Crystal & Space group & Case & Functional & Remark & Result \\
\hline
monoclinic Hg2Be3Se3Te2 & #8 & - & PBEsol & - & E_f -0.36 eV per atom \\
orthorhombic In4Ga2PAs5 & #25 & neutral missing arsenic atom (v_As) (site 5 of 5), 24-atom supercell & PBEsol & - & theoretical E_gap (HOMO-LUMO) 0.000 eV \\
tetragonal Ag4TiTe4 & #121 & bismuth on the titanium site (Bi_Ti), 1 out of 4 & GAM & - & energy of substitution 1.56 eV \\
tetragonal SrRh2Ga2 & #139 & (100) facet, film thickness 4.3 Å & r²SCAN & - & theoretical energy band gap 0.00 eV \\
tetragonal Tl4InBr5 & #87 & - & HSE06 & - & cell length a 10.66 Å; c lattice constant 6.753 Å; density 5.758 g/cc; average distance from each atom to its closest neighbor 3.363 Å; shortest interatomic distance d_min 3.356 Å \\
orthorhombic Zr2Sn & #62 & neutral tin on the zirconium site (Sn_Zr) (site 2 of 2), zirconium-rich, 24 atoms/cell & WC & doubtful: it includes the strain energy of another functional's geometry & energy of formation 2.07 eV \\
Ti2S3 & R-3 & Sb substituting for S, 1 in 18 & LDA & doubtful: it includes the strain energy of another functional's geometry & energy of substitution 2.83 eV \\
rhombohedral Lu3Te2SeH3 & #155 & - & PBEsol+D3(BJ) & - & hole effective mass mh* harmonically averaged over directions 0.134 m_0; LuTeH–LuSeH mixing energy (P-6m2 endmembers as reference) 24.66 meV atom⁻¹ \\